First-principles data

[Hg(C3H2O4)(OH)(H2O)]⁻(aq), T-shaped, singlet, ligand bound by 1 carboxyl O; ligand, in any protonation state: malonate / ωB97M-V/SMD//B3LYP-D4 with no outer waters / IAO charge on Hg 1.34 e / intrinsic atomic orbital charge on the malonate ligand -1.64 e / IAO charge on the hydroxide ligand -0.65 e / IAO-derived charge of the aquo ligand -0.06 e / most positive IAO partial charge among the hydrogen atoms 0.409 e